With r2SCAN+rVV10, we obtain for 2H-phase MoSe2 (P63/mmc) with 4.17% Os-for-Mo substitution (dopant concentration 6.7×10²⁰ cm⁻³) (bulk layered crystal, periodic array of neutral dopants, at the undoped r2SCAN+rVV10 lattice, site symmetry mm2) (remark: not checked against measurements; another form is close in energy, and other methods may prefer it) an average first-shell distance around osmium of 2.502 Å, a minimum nearest-neighbor bond length d_min of Os of 2.436 Å, a longest Os nearest-neighbor bond length of 2.535 Å, a displacement of the Os atom from its ideal lattice site of 0.31 Å, an average nearest-neighbor distance of the replaced atom in the undoped crystal of 2.530 Å and a mean Δa/a_0 (free cell) of 0.029 %.